Calculations on triclinic Hg2SiSe3S (P1) with r²SCAN yield a hole effective mass mh* harmonically averaged over directions of 0.694 m₀, a frequency of the highest optical mode at Γ in the computed cell of 482.6 cm⁻¹ and an E_mix (ref. Hg2SiS4 and Hg2SiSe4, both I-4) of 1.875 meV/atom.